DFT results

barium vanadium tin fluoride (BaVSnF6) [P1], Ba_i[0] center, 27-site supercell by DFT (PBEsol) -> maximum host-atom displacement 2.598 Å
rubidium silver oxide (RbAgO2) [Pmmm], Ag_i[0] center, 32-site supercell by r2SCAN meta-GGA -> maximum host-atom displacement 0.255 Å
CaFeTeO6 [P312], neutral O interstitial, 27-atom cell by r2SCAN meta-GGA -> maximum host-atom displacement 0.230 Å
Y-Nb-Fe compound YNb2Fe2 [I4/mmm], N_i[0] center, 25-site supercell by r2SCAN meta-GGA -> maximum host-atom displacement 0.265 Å
Y4Zn3In [R-3m], neutral He interstitial, 32-atom cell by r2SCAN meta-GGA -> maximum host-atom displacement 0.217 Å
Mo3WS6Te2 [Pm], Te_i[0] center, 24-site supercell by r2SCAN+rVV10 (remark: doubtful: the cells may differ in a second way, such as a distortion that only some of them made, so their differences needn't come from the stated change) -> maximum host-atom displacement 1.056 Å
calcium indium lead chloride (CaIn2PbCl6) [R3], In_i[0] center, 30-site supercell by r2SCAN meta-GGA -> maximum host-atom displacement 2.365 Å
In5P3AsSb [Cm], O_i[0] center, 30-site supercell by HSE06 hybrid DFT -> maximum host-atom displacement 0.604 Å
In2GaAlTe4 [I-42m], neutral Ga interstitial, 32-atom cell by DFT (PBEsol) -> maximum host-atom displacement 1.803 Å
barium magnesium tin antimonide (Ba2Mg4Sn3Sb) [P-4m2], Sn_i[0] center, 40-site supercell by r2SCAN meta-GGA -> maximum host-atom displacement 0.631 Å
Ba-Ca-Ga compound BaCaGa [P4/nmm], O_i[0] center, 24-site supercell by r2SCAN meta-GGA -> maximum host-atom displacement 0.179 Å
Ba-Sn-Bi compound Ba2SnBi2 [P4/mbm], H_i[0] center, 30-site supercell by r2SCAN meta-GGA -> maximum host-atom displacement 0.042 Å
Cu2SrGeS4 [P3221], Sr_i[0] center, 24-site supercell by r2SCAN meta-GGA -> maximum host-atom displacement 2.111 Å
NiAu4Ag [P4/mmm], neutral He interstitial, 24-atom cell by r2SCAN meta-GGA -> maximum host-atom displacement 0.467 Å
Al4B3P3As4 [R3m], neutral As vacancy (site 3 of 4), 56-atom cell by r2SCAN meta-GGA -> maximum host-atom displacement 0.294 Å
PtY8Se3S4 [R-3m], H_i[0] center, 32-site supercell by r2SCAN meta-GGA -> maximum host-atom displacement 0.034 Å